DFT results

## low-density a-InGaZnO4 model with ρ = 5.24 g·cm⁻³, O atom (bonded to 3 Ga and 1 Zn at 1.84 to 2.27 Å), defect-free, quenched sample 6
HSE06 on r²SCAN geometries results
remark: such values missed their lab check; a learned potential made the glass
¹⁷O quadrupolar coupling constant C_Q: -2.60 MHz